Calculations on a surface Ni atom (bonded to 6 Al and 3 Ni, and to W of the adsorbate; 0.2 Å below the adsorbate-free surface's top heavy atom) beside intact adsorbed WCl6 on pristine NiAl(110) (coverage 1.08 × 10¹⁴ cm⁻²) with r2SCAN+rVV10 (remark: partly dissociated, with a bond stretched by over 18%; may be in another magnetic state; at best metastable, as a reacted form is lower) yield a smallest bonded Ni–Al distance of 2.35 Å, a d$_{max}$(Ni–Al) of 2.56 Å, a d$_{min}$(Ni–Ni) of 2.75 Å, a longest Ni–Ni bond length of 2.78 Å and a bond length between surface Ni and adsorbate W of 2.46 Å.